First-principles data

compound	space group	theory	Voigt–Reuss–Hill shear modulus [GPa]	Hill Young's modulus E_H [GPa]
B4MoNb	No. 47	MACE-MPA-0 (machine-learned potential)	169.2	419.2